V2Bi4O11 (space group P-1); DFT-HSE06; cell length a 5.743 Å; b 5.751 Å; unit-cell parameter c 8.255 Å
Sc2LuLaO6 (space group Imm2), N substituting for O (site 3 of 3), 1 in 18; DFT-r2SCAN; cell length a 5.649 Å; b 8.146 Å; unit-cell parameter c 5.581 Å; average distance from the dopant site to its 3 nearest neighbors 2.207 Å; relative change in volume per atom 0.495 %